[PBEsol] CaPd2P2 (100) (I4/mmm), film thickness 6.2 Å (remark: doubtful): density of states within about 0.2 eV of the Fermi energy = 0.397 states/eV per atom